Computed values

Calculations on the (11$\bar{2}$0) surface of PbCdTe$_{2}$ (space group R$\bar{3}$m) (6.7 Å thick) with RPBE yield a CBM depth below vacuum of 4.27 eV.
Calculations on the (010) surface of IrPtSi$_{2}$ (space group Pmc2$_{1}$) (18.2 Å thick) with DFT-PBE yield a surface energy σ of 2.06 J/m^2.
With HSE06@PBE, we obtain for Al2InB3N6 (space group Cm) a calculated E$_{g}$ of 3.65 eV.
With DFT-PBE, we obtain for ordered Hf$_{0.5}$Ti$_{0.5}$Si (space group P2$_{1}$/m) a near-Fermi-level density of states (DOS, window half-width ≈ 0.2 eV) of 0.281 states/eV per atom.
Calculations on In7Sb7S7P2Te12 (space group R3) (far pair) with r²SCAN+D3(BJ) (remark: doubtful: the reference from which the result counts may be unsound) yield a binding energy E$_{b}$ of the defect pair (negative for attraction) of 0.625 eV.
With PBE+D3(BJ), we obtain for a sheet of ZrSnSSe$_{3}$ (space group Cm) (1-layer) an energy of cleavage of 0.37 J/m^2.
Calculations on the (11$\bar{2}$0) surface of InGaAsBi (space group R3m) (6.6 Å thick) with DFT-r2SCAN yield a mean nearest-neighbour (NN) spacing of 2.568 Å, a separation of the film's two opposite outermost atomic planes of 5.049 Å and a shortest interatomic contact of 2.415 Å.
Calculations on a sheet of ZrSn3S8 (space group C2/m) (2 layers) with PBE0@PBE yield a calculated minimum direct band gap of 2.892 eV.
Calculations on the (11-20) surface of MgCd2O3 (space group P3m1) (5.2 Å film) with DFT-r2SCAN yield a CBM depth below vacuum of 4.03 eV.
Calculations on K6CTe (space group C2/m) with DFT-PBEsol yield a near-Fermi-level density of states (DOS, window half-width ≈ 0.4 eV) of 0.608 states/eV per atom.
Calculations on the (100) surface of Sn (space group Imma) (8.6 Å thick) with DFT-PBEsol yield a work function Φ of 4.13 eV. Measurements on Sn (I41/amd) find a work function of 4.4 eV ((100) face).
With DFT-r2SCAN, we obtain for a neutral Ge monovacancy (VGe) (next to 2 Ge, 2 Mo, 3 Si and 3 W) in ordered W$_{0.5}$Mo$_{0.5}$GeSi (space group Amm2) (36-atom supercell) a near-Fermi-level density of states (DOS, window half-width ≈ 0.4 eV) of 0.305 states/eV per atom.